{"compound": "rhombohedral LiNbS3", "space_group": "R3c", "system": "+0.5% (0001) biaxial strain", "method": "DFT-PBE", "direction-averaged hole mass mh (harmonic mean) [m_e]": 0.800, "strain energy [meV per atom]": 0.160, "mean in-plane stress σ∥ (positive = tensile) [GPa]": 0.441}
{"compound": "GaTeCl", "system": "sheet", "method": "DFT-PBEsol", "calculated lowest direct bandgap [eV]": 2.456}
{"compound": "rhombohedral MgZnO2", "space_group": "R3m", "system": "+2.4% (0001) biaxial strain", "method": "DFT (LDA)", "me* [m_e]": 0.24}
{"compound": "tetragonal scandium tantalate (ScTaO4)", "space_group": "P-4m2", "method": "DFT-r2SCAN", "calculated lowest direct bandgap [eV]": 3.422}